Calculated properties

Crystal & System & Functional & Remark & Reaction energy with the products still adsorbed, referenced to the separated reactants [eV] \\
\hline
aminated m-HfO$_2$(001) (3.8 μ-NH$_2$ and 3.8 μ-OH per nm²) & reaction [C6H6N]* + MoO2Cl2 → Cl* + [C6H6N]MoO2Cl at a full inhibitor layer of aniline (bound by aniline + NH2* → C6H6N* + NH3; 3.8 per nm²), less one molecule per cell,, 1.06 nm² cell & rev-vdW-DF2//r2SCAN+rVV10 & not checked against measurements; in the adsorbed product the ligand only bridges to the surface; the slab has a lower form & -0.90 \\